We ran HSE06 on the Ta$_\text{Cu}$ defect in stannite CdCu$_2$SnTe$_4$ (1 in 8) and found that its calculated widest gap near the Fermi level is 0.283 eV and its calculated gap between filled and empty levels is 0.000 eV.